The reaction O-H* + Ru(cymene)(chd) → O-Ru(cymene)(chd·H)* (Ru(cymene)(chd) = (1,3-cyclohexadiene)(p-cymene)ruthenium) at a full inhibitor layer of acetic acid (bound by AcOH + OH* → C2H3O2* + H2O; 0.7 per nm²) on methyl-functionalized amorphous SiO<sub>2</sub> (model of SiOCH) with 2.8 Si-CH<sub>3</sub>/nm² and 1.4 OH/nm² (in-plane cell area 1.45 nm²) was studied in HSE06-D3(BJ)//r2SCAN+rVV10 (remark: not checked against measurements; one patch of a glass that a learned potential made; the slab may have a lower form), where its reaction energy before product desorption, relative to the separated reactants equals -0.20 eV.